Within r2SCAN, MgVSi2O6 (C2/c) is found to have a net spin moment of 0.00 μ_B/atom.
Within r²SCAN+U, ScGa8V7O24 (P-3m1) (remark: the magnetic order is undecided) is found to have a net spin moment of 0.35 μ_B/atom.